{"formula": "Mg₃S₂Se", "sg": "Cc", "case": "neutral S vacancy (site 1 of 2), 72-atom cell, from the pure elements", "xc": "HSE06 hybrid DFT", "remark": "doubtful: it includes the strain energy of another functional's geometry", "E_f [eV]": 4.5}
{"formula": "BiSnCu₂Au₂ (100)", "sg": "I4mm", "case": "6.3 Å film", "xc": "MACE-MPA-0 (machine-learned potential)", "γ_surf [J/m2]": 0.6}
{"formula": "AgPtCo₃Rh", "sg": "Cm", "case": "In incorporated on the Ag sublattice, 1 in 6", "xc": "DFT (PBEsol)", "density of states within about 0.4 eV of the Fermi energy [states/eV per atom]": 1.177, "spin polarization ratio near the Fermi energy [%]": -56.95, "max. atomic spin moment m_s [Bohr magnetons]": 1.884}
{"formula": "Ti₂HfTe₆", "case": "neutral Hf vacancy in a sheet, 36-atom cell, from the pure elements", "xc": "r²SCAN+D3(BJ)", "E_f [eV]": 4.9}
{"formula": "CuAgYLa (110)", "sg": "F4̄3m", "case": "12.7 Å film", "xc": "HSE06 hybrid DFT", "density of states within about 0.2 eV of the Fermi energy [states/eV per atom]": 0.726}
{"formula": "TaHf₂Se₄Te₂", "sg": "C2/m", "case": "atomically thin sheet, 2 layers", "xc": "rVV10", "cleavage energy E_cl [J/m2]": 0.4}
{"formula": "Sc8As3PSe4", "sg": "R-3m", "case": "Cl substituting for Se (site 1 of 2), 1 in 8", "xc": "r2SCAN meta-GGA", "substitution energy [eV]": 0.6}
{"formula": "AlCaSiH (112̄0)", "sg": "P3m1", "case": "6.2 Å film", "xc": "HSE06 hybrid DFT", "γ_surf [J/m2]": 1.0}
{"formula": "Sn₄Te₃S", "sg": "Cmc2₁", "xc": "rev-vdW-DF2", "enthalpy of formation [eV/atom]": -0.3}
{"formula": "SnAlBaH", "case": "film, in (112̄0) orientation,, about 11 Å thick (on the ordered crystal's own axes), with I for the outermost H", "xc": "mTASK", "calculated electronic band gap [eV]": 1.1}
{"formula": "La3CrAl3Ge2", "sg": "P-62m", "case": "(10-10) surface, 12.4 Å film", "xc": "r²SCAN+rVV10", "net magnetic moment μ [μB per atom]": 0.4}
{"formula": "Ca2Rh3Al", "sg": "R-3m", "xc": "r2SCAN meta-GGA", "cell parameter a [Å]": 5.552, "c lattice constant [Å]": 11.96}
{"formula": "BaO", "sg": "P63/mmc", "case": "(10-10) surface, 15.6 Å film", "xc": "r2SCAN meta-GGA", "γ_surf [J/m2]": 0.5}
{"formula": "SrReF6", "sg": "Fm-3m", "xc": "DFT-LDA", "remark": "doubtful: it includes the strain energy of another functional's geometry", "enthalpy of formation [eV/atom]": -3.0}
{"formula": "Zn₃Ca₂Sr₂ (0001)", "sg": "R3̄m", "case": "8.8 Å film", "xc": "optPBE-vdW", "density of states within about 0.2 eV of the Fermi energy [states/eV per atom]": 0.859}
{"formula": "CuPd₇As₂", "sg": "I4/mmm", "xc": "PET-OMAD-S (machine-learned potential)", "elastic stiffness c44 [GPa]": 64.85, "VRH Poisson's ratio": 0.366, "polycrystalline longitudinal sound velocity [km/s]": 4.689, "aggregate shear-wave velocity V_S [km/s]": 2.153, "Debye characteristic temperature from elastic data [K]": 290.5}
{"formula": "Hg₃CdSe₂Te₂ (112̄0)", "sg": "R3m", "case": "6.7 Å film", "xc": "BEEF-vdW", "remark": "doubtful: it includes the strain energy of another functional's geometry", "γ_surf [J/m2]": 0.2}
{"formula": "GaIn₂Mg (110)", "sg": "I4̄m2", "case": "8.8 Å film", "xc": "DFT (PBEsol)", "density of states within about 0.2 eV of the Fermi energy [states/eV per atom]": 0.496}
{"formula": "Zn₂SrGeSi", "sg": "I4mm", "case": "neutral Sr vacancy, 25-atom cell, from the pure elements", "xc": "r2SCAN meta-GGA", "E_f [eV]": 2.8}
{"formula": "GeSiN₂O", "sg": "Pc", "case": "S incorporated on the N sublattice (site 1 of 4), 1 in 16", "xc": "DFT (PBEsol)", "net spin magnetic moment per cell [Bohr magnetons]": 0.917, "max. atomic spin moment m_s [Bohr magnetons]": 0.165}
{"formula": "MoCrCN (112̄0)", "sg": "P3m1", "case": "4.2 Å film", "xc": "r2SCAN meta-GGA", "calculated electronic band gap [eV]": 0.0}
{"formula": "Ag₈P", "sg": "I4/mmm", "case": "neutral P self-interstitial, 27-atom cell", "xc": "r2SCAN meta-GGA", "largest displacement magnitude among host-lattice atoms [Å]": 1.006}
{"formula": "Cd2ZnS2Te", "sg": "Imm2", "case": "(100) surface, 4.1 Å film", "xc": "DFT (PBEsol)", "γ_surf [J/m2]": 0.3}
{"formula": "TiBaP₂O₈", "sg": "P3̄", "xc": "r2SCAN meta-GGA", "reciprocal of the direction-averaged inverse hole effective mass [m₀]": 2.845, "median energy of optical transitions [eV]": 9.849}